First-principles data

amorphous Ga-Zn oxide (Ga:Zn = 1:1), O atom (neighbours Ga at 1.87 Å (which has 4 O), Ga at 1.88 Å (4 O), Ga at 2.07 Å (5 O)), defect-free, quenched sample 4, 1 eV broadening, energy scale calibrated to ZnO's measured peak | r²SCAN with half a core hole (remark: not checked against measurements; a learned potential made the glass) | O K-edge peak absorption cross section (single peak): 1.56 Mb
amorphous In-Zn-O with In:Zn = 1:2, O atom (of a hydroxyl; neighbours Zn at 1.89 Å (which has 4 O), Zn at 1.94 Å (4 O), Zn at 2.05 Å (4 O); H at 1.060 Å; 1.06 Å from the defect) at interstitial H (charge +1; as a hydroxyl; nearest metals Zn at 2.4 Å, Zn at 2.4 Å, Zn at 2.5 Å, Zn at 2.6 Å and In at 2.6 Å), 1 eV line broadening, absolute energy scale set by the measured peak of ZnO | r²SCAN with a full core hole (remark: not checked against measurements; a learned potential made the glass) | O K-edge XAS peak cross-section (1st of 3 peaks): 1.07 Mb | σ<sub>abs</sub> at O K-edge peak 2 of 3: 1.36 Mb | O K-edge XAS peak height (absolute cross section, 3rd of 3 peaks): 0.50 Mb
amorphous In-Zn oxide (In:Zn = 1:5), O atom (neighbours Zn at 1.88 Å (which has 4 O), Zn at 1.98 Å (4 O), Zn at 2.12 Å (4 O), In at 2.30 Å (6 O)), defect-free, quenched sample 3, 1 eV broadening, energy scale calibrated to ZnO's measured peak | r²SCAN with a full core hole (remark: not checked against measurements; a learned potential made the glass) | O K-edge XAS peak cross-section (1st of 4 peaks): 0.89 Mb | σ<sub>abs</sub> at O K-edge peak 2 of 4: 0.81 Mb | O K-edge XAS peak height (absolute cross section, 3rd of 4 peaks): 0.52 Mb | O K-edge XAS peak cross-section (peak 4 of 4): 0.46 Mb
non-crystalline InGaZnO<sub>4</sub> formed by cooling at 270 kelvin per picosecond, O atom (neighbours Ga at 1.86 Å (which has 4 O), Zn at 2.05 Å (4 O), In at 2.18 Å (6 O), In at 2.36 Å (6 O); 2.58 Å from the defect) at an O vacancy (charge 0; the missing O was bonded to 1 In, 2 Ga and 1 Zn; nearest metals In at 1.2 Å, Ga at 1.7 Å, Ga at 2.3 Å, Zn at 2.6 Å and In at 3.6 Å), 1 eV line broadening, absolute energy scale set by the measured peak of ZnO | LAK with a full core hole on r²SCAN geometries (remark: not checked against measurements; a learned potential made the glass) | O K-edge XAS peak cross-section (1st of 3 peaks): 1.38 Mb | σ<sub>abs</sub> at O K-edge peak 2 of 3: 0.74 Mb | O K-edge XAS peak height (absolute cross section, 3rd of 3 peaks): 0.67 Mb
glassy Ga<sub>2</sub>O<sub>3</sub>, mean spectrum of 64 random O atoms, 1 eV-broadened spectrum of the pristine material, energy-calibrated to the exp. ZnO peak | r²SCAN with a full core hole (remark: not checked against measurements; a learned potential made the glass) | O K-edge peak absorption cross section (single peak): 1.10 Mb
amorphous In-Zn-O with In:Zn = 2:1, O atom (neighbours In at 2.09 Å (which has 6 O), In at 2.12 Å (6 O), In at 2.12 Å (6 O)), quenched structure 7, no defects, broadening of 1 eV, energy axis shifted so the ZnO peak matches experiment | r²SCAN with a full core hole (remark: not checked against measurements; a learned potential made the glass) | O K-edge XAS peak cross-section (1st of 2 peaks): 1.15 Mb | σ<sub>abs</sub> at O K-edge peak 2 of 2: 0.81 Mb
amorphous In-Ga-Zn oxide (In:Ga:Zn = 2:3:1), O atom (neighbours Ga at 1.88 Å (which has 4 O), In at 2.05 Å (5 O), In at 2.36 Å (7 O), In at 2.44 Å (6 O); 2.31 Å from the defect) at an O vacancy (charge +2; the missing O was bonded to 3 In and 1 Ga; nearest metals In at 2.4 Å, In at 2.4 Å, In at 2.5 Å, Ga at 2.6 Å and Ga at 2.6 Å), 1 eV broadening, energy scale calibrated to ZnO's measured peak | r²SCAN with a full core hole (remark: not checked against measurements; a learned potential made the glass; includes a lasting rearrangement of the glass) | O K-edge XAS peak cross-section (1st of 4 peaks): 1.20 Mb | σ<sub>abs</sub> at O K-edge peak 2 of 4: 0.88 Mb | O K-edge XAS peak height (absolute cross section, 3rd of 4 peaks): 0.70 Mb | O K-edge XAS peak cross-section (peak 4 of 4): 0.40 Mb
amorphous In-Ga-Zn oxide (In:Ga:Zn = 1:4:1), O atom (of a hydroxyl; neighbours Ga at 1.84 Å (which has 4 O), Zn at 2.05 Å (4 O); H at 0.981 Å; 0.98 Å from the defect) at interstitial H (charge +1; as a hydroxyl; nearest metals Ga at 2.4 Å, Zn at 2.5 Å, Ga at 3.1 Å, Ga at 3.2 Å and Ga at 3.3 Å), 1 eV broadening, energy scale calibrated to ZnO's measured peak | r²SCAN with a full core hole (remark: not checked against measurements; a learned potential made the glass; includes a lasting rearrangement of the glass) | O K-edge XAS peak cross-section (1st of 2 peaks): 1.43 Mb | σ<sub>abs</sub> at O K-edge peak 2 of 2: 0.40 Mb